First-principles data

Formula, Space group, Functional, Rigidity modulus [GPa], Elastic modulus [GPa], experiment
LuV2O6, P-1, r2SCAN+U, 68, 168, -
TiCrC2, P63/mmc, r2SCAN, 191, 459, -
Ti3SnC2 MAX phase, P63/mmc, r2SCAN, 123, 297, "Young's modulus = 245 GPa (312 MAX phase, polycrystal, 3 mN load, grains in multiphase sample, histogram peak, nanoindentation)"
Ba₂TiOF₆, "Cc, monoclinic", r2SCAN, 30, 77, -